DFT results

crystal  system  theory  remark  mean length of the stretching bonds [Å]
amorphous SiO2 with 4.1 OH per nm²  band of the antisymmetric C-H stretch of CH2 bonded to two C (mixed with the antisymmetric C-H stretch of CH2 bonded to C and Si; one mode per cell) at the reacting site before the step O-H* + O-Si(nPr)Cl2* → (O)2Si(nPr)Cl* + HCl (earlier: Si(nPr)Cl3 binds at O-H and loses Cl as HCl), 1.5 nm² cell  rev-vdW-DF2  one small patch, and a learned potential made the glass  1.104